{"formula": "Br1 Cl2 Cr2 I1", "sg": "Pm", "xc": "r2SCAN+rVV10", "total magnetic moment per atom [Bohr magnetons per atom]": 0.00}
{"formula": "barium zinc fluoride (BaZnF4)", "sg": "Cmc21", "xc": "r2SCAN", "total magnetic moment per atom [Bohr magnetons per atom]": 0.00}
{"formula": "F6 Th1 Tl2", "sg": "P-62m", "xc": "r2SCAN", "total magnetic moment per atom [Bohr magnetons per atom]": 0.00}
{"formula": "Be2 Si1", "sg": "Fm-3m", "xc": "r2SCAN", "total magnetic moment per atom [Bohr magnetons per atom]": 0.00}
{"formula": "B4 Ra2 Rh5", "sg": "Fmmm", "xc": "r2SCAN", "total magnetic moment per atom [Bohr magnetons per atom]": 0.00}
{"formula": "Bi4 Se1 Sn2 Te1", "sg": "R3m", "xc": "rev-vdW-DF2", "total magnetic moment per atom [Bohr magnetons per atom]": 0.00}
{"formula": "Au2 La3 Si2", "sg": "Immm", "xc": "r2SCAN", "total magnetic moment per atom [Bohr magnetons per atom]": 0.00}
{"formula": "KCa(CO3)F", "sg": "P-6m2", "xc": "r2SCAN", "total magnetic moment per atom [Bohr magnetons per atom]": 0.00}
{"formula": "InAl3O6", "sg": "Pna21", "xc": "r2SCAN", "total magnetic moment per atom [Bohr magnetons per atom]": 0.00}
{"formula": "Ga1 I2 Li1", "sg": "P21/m", "xc": "r2SCAN+rVV10", "total magnetic moment per atom [Bohr magnetons per atom]": 0.00}
{"formula": "bismuth oxysulfide (Bi2O2S)", "sg": "Pnnm", "xc": "r2SCAN+rVV10", "total magnetic moment per atom [Bohr magnetons per atom]": 0.00}
{"formula": "Bi1 Ca2 O6 Tl1", "sg": "R3", "xc": "r2SCAN", "total magnetic moment per atom [Bohr magnetons per atom]": 0.00}
{"formula": "In1 Pt2 Sn2", "sg": "P63/mmc", "xc": "r2SCAN", "total magnetic moment per atom [Bohr magnetons per atom]": 0.00}
{"formula": "Na1 Ni2 Si2", "sg": "I4/mmm", "xc": "r2SCAN", "total magnetic moment per atom [Bohr magnetons per atom]": 0.00}
{"formula": "As1 O5 Sb1", "sg": "Pnma", "xc": "r2SCAN+rVV10", "total magnetic moment per atom [Bohr magnetons per atom]": 0.00}
{"formula": "Cu3 Mg2 Si1", "sg": "P63/mmc", "xc": "r2SCAN", "total magnetic moment per atom [Bohr magnetons per atom]": 0.00}